{"compound": "gas-phase negative ion formation via e⁻ + Ni(O)H → NiH⁻ + O", "method": "r2SCAN-D4//ωB97X-D3(BJ)", "remark": "not checked against measurements; a ground state's spin is unsure", "thermodynamic energy threshold E_thr at 0 K [eV]": 2.93}
{"compound": "gas-phase dissociative electron attachment e⁻ + Nb(NtBu)(NEt2)3 → Nb(NEt2)3⁻ + NtBu", "method": "ωB97M-V//ωB97X-D3(BJ)", "remark": "not checked against measurements; the double hybrid and the other functionals disagree", "thermodynamic energy threshold E_thr at 0 K [eV]": 5.28}
{"compound": "the gas-phase dissociative ionization e⁻ + CH2FCH=CH2 → CH2FCCH2 + H⁺ + 2 e⁻", "system": "parent molecule: 3-fluoropropene", "method": "PBE0-D3(BJ)//ωB97X-D3(BJ)", "thermodynamic energy threshold E_thr at 0 K [eV]": 18.11}
{"compound": "gas-phase dissociative ionization e⁻ + GaH(NMe2) → Ga(NMe2) + H⁺ + 2 e⁻", "method": "PBE0-D3(BJ)//ωB97X-D3(BJ)", "remark": "not checked against measurements", "thermodynamic energy threshold E_thr at 0 K [eV]": 14.94}
{"compound": "gas-phase dissociative electron attachment e⁻ + Hf(NH2)(NMe2)3 → Hf(NH2)(NMe2)2 + NMe2⁻", "method": "PBE0-D3(BJ)//ωB97X-D3(BJ)", "remark": "not checked against measurements", "thermodynamic energy threshold E_thr at 0 K [eV]": 3.50}
{"compound": "gas-phase dissociative ionization e⁻ + PhCHO → C7H5O (SMILES O=[C]c1ccccc1) + H⁺ + 2 e⁻", "system": "parent molecule: benzaldehyde", "method": "r2SCAN-D4//ωB97X-D3(BJ)", "thermodynamic energy threshold E_thr at 0 K [eV]": 17.30}
{"compound": "the gas-phase dissociative ionization e⁻ + SbHF2 → SbF2⁺ + H + 2 e⁻", "method": "B2GP-PLYP-D3(BJ)//ωB97X-D3(BJ)", "remark": "not checked against measurements", "thermodynamic energy threshold E_thr at 0 K [eV]": 11.23}
{"compound": "loss of neutral CO on electron ionization of gas-phase Ni(CO) to leave Ni⁺ and 2 free electrons", "method": "r2SCAN-D4//ωB97X-D3(BJ)", "remark": "not checked against measurements", "thermodynamic energy threshold E_thr at 0 K [eV]": 10.31}
{"compound": "gas-phase dissociative ionization e⁻ + MoO2EtCl → MoO2Cl⁺ + C2H5 + 2 e⁻", "method": "CCSD(T)//ωB97X-D3(BJ)", "remark": "not checked against measurements; some of this molecule's thresholds have a large triples correction", "thermodynamic energy threshold E_thr at 0 K [eV]": 12.17}
{"compound": "gas-phase dissociative electron attachment e⁻ + Bi(OMe)2 → Bi(OMe) + OCH3⁻", "method": "CCSD(T)//ωB97X-D3(BJ)", "remark": "not checked against measurements", "thermodynamic energy threshold E_thr at 0 K [eV]": 0.69}
{"compound": "gas-phase dissociative electron attachment e⁻ + InMe(NEt2) → InMe + NEt2⁻", "method": "r2SCAN-D4//ωB97X-D3(BJ)", "remark": "not checked against measurements", "thermodynamic energy threshold E_thr at 0 K [eV]": 0.45}
{"compound": "gas-phase dissociative electron attachment e⁻ + HfCl3(dmp) → HfCl2(dmp) + Cl⁻", "system": "dmp: 3-dimethylaminopropyl", "method": "PBE0-D3(BJ)//ωB97X-D3(BJ)", "remark": "not checked against measurements", "thermodynamic energy threshold E_thr at 0 K [eV]": 1.78}
{"compound": "gas-phase dissociative ionization e⁻ + GeCl2(PMe3) → GeCl(PMe3)⁺ + Cl + 2 e⁻", "method": "ωB97M-V//ωB97X-D3(BJ)", "remark": "not checked against measurements", "thermodynamic energy threshold E_thr at 0 K [eV]": 10.03}
{"compound": "gas-phase dissociative ionization e⁻ + Ru(allyl)(CO) → Ru(allyl) + CO⁺ + 2 e⁻", "method": "ωB97M-V//ωB97X-D3(BJ)", "remark": "not checked against measurements", "thermodynamic energy threshold E_thr at 0 K [eV]": 16.19}
{"compound": "the gas-phase dissociative electron attachment e⁻ + Ta(NtBu)(OH)2 → Ta(NtBu)(OH) + OH⁻", "method": "B2GP-PLYP-D3(BJ)//ωB97X-D3(BJ)", "remark": "not checked against measurements", "thermodynamic energy threshold E_thr at 0 K [eV]": 3.81}
{"compound": "gas-phase dissociative ionization e⁻ + Ni(C2Me2)(CO)2 → Ni(C2Me2)(CO)⁺ + CO + 2 e⁻", "system": "C2Me2: 2-butyne", "method": "PBE0-D3(BJ)//ωB97X-D3(BJ)", "remark": "not checked against measurements; the double hybrid and the other functionals disagree", "thermodynamic energy threshold E_thr at 0 K [eV]": 8.29}